[MACE-MPA-0 (machine-learned potential)] AlHf₂Ti (P4/mmm) (remark: without LO-TO splitting): highest-frequency Γ mode without LO–TO splitting = 241 cm⁻¹
[DFT (r2SCAN)] Hg₃Zn₄S₇ (I4̄m2) (remark: without LO-TO splitting): highest-frequency Γ mode without LO–TO splitting = 314 cm⁻¹
[optPBE-vdW] KCdSbCl6 (P312), -3% biaxial strain in the (0001) plane (remark: without LO-TO splitting): highest-frequency Γ mode without LO–TO splitting = 246 cm⁻¹
[HISS+SOC] Sc₂ZnGeO₆ (R3) (remark: without LO-TO splitting): highest-frequency Γ mode without LO–TO splitting = 713 cm⁻¹
[DFT (r2SCAN)] LiLa₂AuO₂Se₂ (P4̄m2) (remark: without LO-TO splitting): highest-frequency Γ mode without LO–TO splitting = 440 cm⁻¹
[EAM (force field)] PtNi5 (P4/mmm), on the lattice of CoNi5 (remark: without LO-TO splitting): highest-frequency Γ mode without LO–TO splitting = 329 cm⁻¹
[BLYP] PdTl2Br6 (Fm-3m) (remark: without LO-TO splitting): highest-frequency Γ mode without LO–TO splitting = 223 cm⁻¹
[hybrid DFT (HSE06)] Na4BaSb2 (R-3m) (remark: without LO-TO splitting): highest-frequency Γ mode without LO–TO splitting = 199 cm⁻¹
[DFT (PBEsol)] BaLa₂Co (R3m) (remark: without LO-TO splitting): highest-frequency Γ mode without LO–TO splitting = 151 cm⁻¹
[DFT (LDA)] ordered GeSSe₀.₅Te₀.₅ (P3m1) (remark: without LO-TO splitting): highest-frequency Γ mode without LO–TO splitting = 369 cm⁻¹
[DFT (PBEsol)] ScAlN2 (R-3m), at 4 GPa (remark: without LO-TO splitting): highest-frequency Γ mode without LO–TO splitting = 695 cm⁻¹
[DFT (PBEsol)] AgAlS₂ (silver aluminum disulfide) (P3m1), (0001)-plane biaxial strain: -1.5% (remark: without LO-TO splitting): highest-frequency Γ mode without LO–TO splitting = 459 cm⁻¹